Calculated properties

HSE06 predicts that nitrogen at the tellurium position in ZnTmCsTe3 (space group Cmcm) (site 8f at 0 0.38 0.55) (remark: 4f levels left out) has a (+1/-1) thermodynamic transition level above the valence band edge of 0.26 eV and a (+1/-1) thermodynamic transition level below the conduction band edge of 1.83 eV.

r2SCAN+rVV10 gives In2Se2S (space group C2/m) a calculated energy band gap of an isolated layer of 1.94 eV and a calculated minimum direct band gap of the monolayer of 1.98 eV.

r2SCAN predicts that the (101) surface of beta-SrSi2 (space group I41/amd) (ending in Sr over Si) has an out-of-plane displacement of outer strontium atoms (positive away from the slab centre) of -0.17 Å.

r2SCAN gives the (0001) surface of DyZnPO (space group R-3m) (ending in Zn over P) (remark: 4f levels left out) a scalar surface stress ½ Tr f (positive if tensile) of -0.1 N/m.